Calculated properties

r2SCAN+D3(BJ) predicts that WNb2ZrSe8 (No. 25) (keeping the VNb2WSe8 lattice) has a density of states within about 0.4 eV of the Fermi level of 0.504 states/eV per atom. DFT-HSE06 predicts that cubic perovskite barium bismuth oxide (at a pressure of 6 GPa) (remark: doubtful: the cells may differ in a second way, such as a distortion that only some of them made, so their differences needn't come from the stated change) has a density of states within about 0.4 eV of the Fermi level of 0.118 states/eV per atom. r2SCAN+SOC gives RuIr5Ta2Ge4 (No. 139) a density of states within about 0.4 eV of the Fermi level of 0.420 states/eV per atom. DFT-PBEsol gives triiron boride (No. 121) (-3.6% (100) biaxial strain) a density of states within about 0.4 eV of the Fermi level of 0.973 states/eV per atom, a spin polarisation near the Fermi level of 5.77 %, a largest spin moment on one atom of 1.689 μB, an energy relative to the unstrained cell of 30.37 meV/atom and a mean in-plane stress, positive in tension of -15.21 GPa. rev-vdW-DF2 gives IrCo3Fe2Ti6 (No. 107) a density of states within about 0.4 eV of the Fermi level of 0.952 states/eV per atom, a spin polarisation near the Fermi level of 18.39 % and a largest spin moment on one atom of 0.983 μB. DFT-HSE06 predicts that CoCrCaC2 (No. 119) (up-up-down spin configuration) has a density of states within about 0.4 eV of the Fermi level of 0.165 states/eV per atom and a spin polarisation near the Fermi level of 2.89 %. DFT-PBEsol gives Hg3Cd3Se5Te (No. 12) (keeping the Zn3Hg3Se5Te lattice) a density of states within about 0.4 eV of the Fermi level of 0.324 states/eV per atom. vdW-DF predicts that Au3Ge (No. 59) has a density of states within about 0.4 eV of the Fermi level of 0.263 states/eV per atom. DFT-r2SCAN predicts that Mo2Ru7Co3 (Pm) (+6.75% shear strain between [100] and [010]) has a density of states within about 0.4 eV of the Fermi level of 0.899 states/eV per atom, a spin polarisation near the Fermi level of -9.17 %, a largest spin moment on one atom of 1.641 μB, an energy relative to the unstrained cell of 26.81 meV/atom and a shear stress of 9.462 GPa. DFT-HSE06 predicts that TaHf2Cu6As6 (No. 162) (+3% (11-20) biaxial strain) has a density of states within about 0.4 eV of the Fermi level of 0.262 states/eV per atom. r2SCAN+rVV10 gives NbW3S3Se5 (P3m1) a density of states within about 0.4 eV of the Fermi level of 0.243 states/eV per atom. DFT-r2SCAN gives CuAlPt2W2 (No. 11) (-2% (001) biaxial strain) a density of states within about 0.4 eV of the Fermi level of 0.458 states/eV per atom, an energy relative to the unstrained cell of 13.82 meV/atom and a mean in-plane stress, positive in tension of -8.111 GPa. TM predicts that MnO4 (P2/m) (spins ferromagnetic) has a density of states within about 0.4 eV of the Fermi level of 0.208 states/eV per atom, a spin polarisation near the Fermi level of 84.52 % and a largest spin moment on one atom of 2.342 μB. rev-vdW-DF2 gives Nb3Ru6AlAg2 (Immm) (remark: doubtful: the average over energy may be far from the value at the Fermi level itself, and can even change the other way) a density of states within about 0.4 eV of the Fermi level of 0.848 states/eV per atom. DFT (LDA) predicts that bismuth monotelluride (No. 123) has a density of states within about 0.4 eV of the Fermi level of 0.507 states/eV per atom. GAM predicts that C12H16Cl2AuN4O2 (No. 2) (+0.8% (001) biaxial strain) (remark: doubtful: the average over energy may be far from the value at the Fermi level itself, and can even change the other way) has a density of states within about 0.4 eV of the Fermi level of 0.074 states/eV per atom. DFT-r2SCAN predicts that AlPt3Fe2 (No. 65) (spin-polarized, FM) has a density of states within about 0.4 eV of the Fermi level of 0.518 states/eV per atom, a spin polarisation near the Fermi level of -53.54 % and a largest spin moment on one atom of 3.233 μB. DFT-PBEsol gives Sn3Ge7Si2 (Cm) a density of states within about 0.4 eV of the Fermi level of 0.140 states/eV per atom. DFT-PBEsol gives Ni3Pt4Mn2Fe3 (No. 10) (remark: doubtful) a density of states within about 0.4 eV of the Fermi level of 1.015 states/eV per atom, a spin polarisation near the Fermi level of -7.50 % and a largest spin moment on one atom of 3.120 μB. WC gives Nb3Cr3C2N4 (P3m1) a density of states within about 0.4 eV of the Fermi level of 0.574 states/eV per atom, a spin polarisation near the Fermi level of 31.99 % and a largest spin moment on one atom of 2.489 μB. EV93 predicts that HfSn3S4Se2Te2 (Cm) has a density of states within about 0.4 eV of the Fermi level of 0.194 states/eV per atom. DFT-HSE06 gives SnGeSi7C3 (No. 8) (-4.5% (001) biaxial strain) a density of states within about 0.4 eV of the Fermi level of 0.119 states/eV per atom. HISS predicts that Ag2CuAu9 (No. 65) has a density of states within about 0.4 eV of the Fermi level of 0.216 states/eV per atom. DFT-PBEsol predicts that ordered Mg0.25Cd0.75Se (No. 11) (keeping the MgCd3S4 lattice) has a density of states within about 0.4 eV of the Fermi level of 0.185 states/eV per atom.